Calculated properties

formula; case; method; remark; (-1/-2) charge transition level above the VBM of GaAs [eV]
As dangling bond (backed by two Ga and one As) with added F near the interface of Al2O3 on As-terminated GaAs(001); 1.2 Å from interface 2 on the GaAs side, bottom As-terminated GaAs(001) surface in contact with Al₂O₃; r2SCAN; "one site in one model; one charge is only metastable; a lower structure may be missing; the passivant doesn't stay bonded at the defect; the defect moves or rebonds away from this site; its depth differs with its charge; the same calculation in HSE06 missed its lab check"; -0.36